DFT results

Task: estimate the hybrid DFT (HSE06) result for a strontium-for-aluminum substitution in w-AlN (charge 0, spin 1/2, about Cs symmetry, nucleus: Al with 4 N at 1.87 to 1.90 Å, 3.2 Å from the atom with the most spin, mean of 2 alike) (remark: the isotropic part lacks core polarization).
Answer: aluminum-27 A-tensor principal value closest to zero 0.51 MHz, intermediate-magnitude principal component of A(²⁷Al) 0.58 MHz and largest-magnitude principal value of the ²⁷Al hyperfine tensor 2.11 MHz